{"formula": "PdAgZn₂ (110) surface", "sg": "P4/mmm, No. 123", "case": "slab thickness = 4.0 Å", "xc": "r2SCAN", "work function Φ [eV]": 4.49}
{"formula": "MnIr₃ (111) surface", "sg": "Pm3̄m, No. 221", "case": "slab thickness = 8.7 Å", "xc": "r2SCAN", "work function Φ [eV]": 5.11}
{"formula": "BaCaZn (110) surface", "sg": "I4mm, No. 107", "case": "slab thickness = 13.6 Å", "xc": "optB86b-vdW", "work function Φ [eV]": 2.81}
{"formula": "Pd₇Ag₂ (112̄0) surface", "sg": "P3̄1m, No. 162", "case": "slab thickness = 9.6 Å", "xc": "r2SCAN", "work function Φ [eV]": 4.84}
{"formula": "BaPdAg₂ (101̄0) surface", "sg": "R3̄m, No. 166", "case": "slab thickness = 8.0 Å", "xc": "HSEsol", "remark": "doubtful: the cells may differ in a second way, such as a distortion that only some of them made, so their differences needn't come from the stated change", "work function Φ [eV]": 3.46}
{"formula": "Be₂Hf (112̄0) surface", "sg": "P6/mmm, No. 191", "case": "slab thickness = 11.3 Å", "xc": "r2SCAN", "work function Φ [eV]": 4.35}
{"formula": "Ni₂AgSi", "case": "(110)-cut slab, approximately 8 Å thick, indexed in the unit cell of the ordered structure", "xc": "optB86b-vdW", "work function Φ [eV]": 4.74}
{"formula": "Y₂PTe (112̄0) surface", "sg": "P6₃/mmc, No. 194", "case": "slab thickness = 4.1 Å", "xc": "PBEsol", "work function Φ [eV]": 3.53}
{"formula": "TiMo₂ (110) surface", "sg": "I4/mmm, No. 139", "case": "slab thickness = 11.0 Å", "xc": "MVS", "work function Φ [eV]": 4.57}
{"formula": "Ti₄MoIr₅ (110) surface", "sg": "P4/mmm, No. 123", "case": "slab thickness = 8.1 Å", "xc": "r2SCAN+SOC", "work function Φ [eV]": 4.42}
{"formula": "Pd₂Zn₃Al₂ (100) surface", "sg": "C2/m, No. 12", "case": "slab thickness = 8.7 Å", "xc": "PBEsol", "work function Φ [eV]": 4.56}
{"formula": "Nb4W5Mo", "sg": "P4/mmm", "case": "(110) surface, 9.0 Å film", "xc": "r2SCAN+SOC", "work function Φ [eV]": 4.66}